When Mn on Zr's site in monoclinic ZrO2 (space group P21/c) (charge +2, spin 1/2, about C1 symmetry, nucleus: O with 3 Zr at 2.06 to 2.14 Å, 5.3 Å from the atom with the most spin) is calculated with r2SCAN on HSE06 geometries (remark: the ground state is unsure; may be spin-contaminated; in a test radical the isotropic part was over 25% off the all-electron value), the ¹⁷O isotropic hyperfine coupling constant is 14.0 MHz and the ¹⁷O anisotropic hfi parameter (A∥ − a)/2 is 14.1 MHz.
When the C-Zr pair (C_N–Zr_Al) in AlN (charge +1, spin 1/2, about C3v symmetry, nucleus: Al with 4 N at 1.89 to 1.90 Å, 2.87 Å from the atom with the most spin) is calculated with HSE06 hybrid DFT (remark: the isotropic part lacks core polarization), the isotropic ²⁷Al HFCC is 6.29 MHz and the b(²⁷Al) = (A∥ − A_iso)/2 is 0.34 MHz.
We ran PBEsol ΔSCF on r2SCAN+rVV10 geometries on a surface N atom (bonded to Ga, and to C of the adsorbate; 1.9 Å above the adsorbate-free surface's top heavy atom) beside reacted W(CO)6 (split into C6O5W (on Ga and N) and O (on Ga)) on bare GaN(10-10) (coverage 1.01 per nm²) (remark: its lab check passed, but had no case like this; other products may be lower) and found that its EB(N 1s) (adsorbate-free surface E_vac = 0, calibrated to one experimental line) is 403.23 eV and its N 1s relative binding energy (substrate line set to zero) is 1.15 eV.
We ran r2SCAN+rVV10 on the band of the O-H stretch of weakly hydrogen-bonded OH bonded to Si (2 modes per cell) at the reacting site before the step Zn-O-H* + HfCl4 → Zn-O-HfCl3* + HCl (earlier: ZnMe2 binds at O-H and loses Me as CH4, then H2O replaces the grafted group's Me with OH, releasing CH4) on α-cristobalite SiO2(101) surface with 4.9 single silanol groups per nm² (1.6 nm² cell) (remark: such values missed their lab check in r2SCAN+rVV10; rough for a hydrogen-bonded group) and found that its anharmonic wavenumber ν̃_anh (Morse approximation) is 3493 1/cm.
When Hf0.5Zr0.5O2:Gd (Pca2₁, 12.5% cation-site substitution, 3.12% of O sites vacant for charge balance) (clamped to the polar phase's (111) plane at 0% biaxial strain, in its own lowest orientation, one quasi-random Hf14Zr14Gd4O62 cell) is calculated with HSE06 on r2SCAN+rVV10 geometries (remark: not checked against measurements; 4f levels left out), the computed energy gap (counting any defect levels) is 5.27 eV.
When an interfacial N dangling bond backed by two Ga and one Al, with F added, in Si3N4 on the polar faces of Al0.25Ga0.75N (1.0 Å into the Al0.25Ga0.75N from interface 2, the N face, (000-1), of Al0.25Ga0.75N against Si3N4) is calculated with TASK (remark: one site in one model; shallow levels aren't counted; a lower structure may be missing; the passivant doesn't stay bonded at the defect; the defect moves or rebonds away from this site; a nearby site is lower; a lower state of another sort isn't counted; its depth differs with its charge), the equilibrium charge state with EF = E_VBM of Al0.25Ga0.75N is 0.00 e and the lowest-energy charge state with the Fermi level at the Al0.25Ga0.75N CBM is -2 e.
We ran RPBE on rescaled r2SCAN geometries on Br at a vacancy trap on the Ta sublattice of Ta2N (space group #162) (Br next to 7 Ta and 4 N) (remark: not checked against measurements; the lowest interstitial has a host atom off its site, which may take a high barrier to reach; in the undisturbed crystal it would dissolve less, bind to vacancies more strongly and perhaps move faster; the small cell strains the interstitial, raising its energy) and found that its vacancy trapping energy of interstitial bromine neglecting zero-point energy (positive when trapping is favorable) is 5.60 eV and its Eb(Br–vacancy) for interstitial Br (positive = bound, incl. r²SCAN ZPE) is 5.61 eV.
We ran r2SCAN meta-GGA on an O atom (bonded to 3 In and 1 Zn; 3.07 Å from the defect) at an O vacancy (charge 0; the missing O was bonded to 2 In and 1 Ga; nearest metals In at 1.5 Å, In at 1.8 Å, Ga at 2.2 Å, In at 3.6 Å and Ga at 3.7 Å) in amorphous In-Ga-Zn oxide (In:Ga:Zn = 3:2:1) (remark: such values missed their lab check; a learned potential made the glass; the structure isn't a minimum in HSE06) and found that its ¹⁷O NMR quadrupolar coupling parameter C_Q is -3.22 MHz and its EFG tensor asymmetry is 0.51.
We ran r2SCAN meta-GGA on Zn diffusion along the Σ13 (320)[001] symmetric tilt grain boundary in fcc Cu (remark: this method missed its lab check; may depend on the cell's width) and found that its activation energy in the easiest direction minus the bulk value is -1.07 eV and its segregation-corrected activation energy difference, Qgb + E_seg − Q_bulk (easiest direction) is -1.25 eV.
We ran RPBE//rev-vdW-DF2 on cyclo[C(CF3)CHC(CF3)OSiHO]* ring-opening to SiHOC(CF3)(CHC(CF3)(O))* over Ir(111) (remark: not checked against measurements) and found that its ΔE of reaction with adsorbates at infinite separation is 0.67 eV.
We ran HSE06-D3(BJ) on r2SCAN+rVV10 geometries on a parallel GaS bilayer along the AbbA BccB → AbbA CaaC sliding path (at -2% biaxial strain, sites lettered from the bottom, anions in capitals) (remark: not checked against measurements) and found that its change in the electrostatic potential step (top vacuum minus bottom vacuum) is 19.1 mV and its half the magnitude of the change in 2D out-of-plane polarization on switching is 0.084 pC/m.
When the F-Zr pair (F_O–Zr_Al) in sapphire (Al2O3) (charge -1, spin 1/2, about C1 symmetry, nucleus: Al with 5 O at 1.89 to 2.05 Å, 3.06 Å from the atom with the most spin) is calculated with DD-PBE0 on HSE06 geometries, the e²qQ/h of ²⁷Al is -10.7 MHz and the Voronoi spin population of the atom is 0.014 electrons.
We ran DD-PBE0 on HSE06 geometries on interstitial Be in diamond cubic Si (space group Fd-3m) (charge +1, spin 1/2, about D3d symmetry, nucleus: Si with 4 Si at 2.35 to 2.36 Å, 3.56 Å from the atom with the most spin, mean of 6 alike) (remark: the isotropic part lacks core polarization) and found that its ²⁹Si a_iso is -26.6 MHz and its ²⁹Si anisotropic hyperfine parameter b (with A∥ = a + 2b) is -1.62 MHz.
We ran r2SCAN meta-GGA on Ta diffusion within the Σ5 symmetric tilt grain boundary with (310) boundary plane and [001] tilt axis in fcc Rh (remark: this method missed its lab check) and found that its segregation energy referenced to the solute's lowest-energy site in bulk Rh (negative values favor segregation) is -0.22 eV.
When an O atom (bonded to 2 In and 2 Zn; 3.57 Å from the defect) at an O vacancy (charge +2; the missing O was bonded to 3 In and 1 Ga; nearest metals In at 2.2 Å, In at 2.3 Å, Ga at 2.4 Å, In at 2.5 Å and In at 3.3 Å) in amorphous In-Ga-Zn-O (In:Ga:Zn = 2:1:1) is calculated with LAK on r2SCAN geometries (remark: such values missed their lab check; a learned potential made the glass), the ¹⁷O NMR quadrupolar coupling parameter C_Q is 1.96 MHz.
When the reaction P-O + HBr → P-Br + H-O of one molecule with one P-O bond in borophosphosilicate glass with three B and two P to 14 Si (modelled as Si28B6P4O75) (at one 1.56 Å bond picked for a low transition state, with the attacked P bonded to 4 O, and the leaving O to 1 B and 1 P at an angle of 110° to the bond) is calculated with PBE0-D3(BJ) on r2SCAN+rVV10 geometries (remark: the same calculation in r2SCAN+rVV10 missed its lab check on reaction energies; the glass is a bond-switching model; other bonds change too; includes a lasting rearrangement of the glass), the ΔrE relative to the infinitely separated molecule and glass, negative if exoergic is 0.45 eV.